Computed values

formula	symmetry	case	theory	CBM depth below vacuum [eV]
Sn2ZnO3	Pmn2_1, #31	isolated sheet, number of layers: 1	LDA	3.56